First-principles data

With LDA, we obtain for B3 (zinc blende) Al0.75Sc0.25N substitutionally doped with 8.33 cation% Hf and 8.33 anion% C (0 GPa, Al32Sc12Hf4C4N44 quasirandom supercell, single configuration) (remark: not checked against measurements) an energy relative to the wurtzite phase of 133.3 meV per formula unit.
Calculations on layered hexagonal (held flat) GaN with Li on 4.17% of the cation sites and Zr on 8.33% of the cation sites (stress-free, one quasi-random Ga42Zr4Li2N48 cell) with LDA (remark: not checked against measurements) yield an energy relative to the wurtzite phase of 354.4 meV per formula unit.
Calculations on Al0.75Sc0.25N in the sodium chloride structure with Be occupying 6.25% of the cation positions and 2.08% of the N positions left vacant to balance the charge (0 GPa, Al33Sc12Be3N47 quasirandom supercell, single configuration) with LDA (remark: the same calculation in r2SCAN+rVV10 missed its lab check) yield an energy relative to the wurtzite phase of 57.3 meV per formula unit.
With r²SCAN, we obtain for rock salt AlN with Sc on 25% of the cation sites (stress-free, one quasi-random Al36Sc12N48 cell) (remark: the same calculation in r2SCAN+rVV10 missed its lab check) an energy relative to the wurtzite phase of 213.7 meV per formula unit.
Calculations on B-doped layered hexagonal Ga0.75Sc0.25N (16.7% of cation sites, layers held flat) (0 GPa, Ga28Sc12B8N48 quasirandom supercell, single configuration) with GGA-PBEsol (remark: not checked against measurements) yield an energy relative to the wurtzite phase of 226.2 meV per formula unit.
With HSE06 on r2SCAN+rVV10 geometries, we obtain for rock salt ZnO with Mg on 16.7% of the cation sites (stress-free, one quasi-random Zn40Mg8O48 cell) (remark: the same calculation in r2SCAN+rVV10 missed its lab check) an energy relative to the wurtzite phase of 191.1 meV per formula unit.
With HSE06 on r2SCAN+rVV10 geometries, we obtain for scandium-doped zinc blende AlN, 41.7 at.% on the cation sublattice (0 GPa, Al28Sc20N48 quasirandom supercell, single configuration) (remark: not checked against measurements) an energy relative to the wurtzite phase of 118.5 meV per formula unit.
Calculations on AlN:Zn,Ta (16.7 and 8.33 cat%, respectively), layered hexagonal structure with the layers fixed flat (0 GPa, Al36Zn8Ta4N48 quasirandom supercell, single configuration) with HSE06 on r2SCAN+rVV10 geometries (remark: not checked against measurements) yield an energy relative to the wurtzite phase of 201.5 meV per formula unit.